First-principles data

Compound, Space group, Case, Method, Surface energy [J/m^2]
Hf8N, P-3m1, (0001) surface, DFT-r2SCAN, 2.18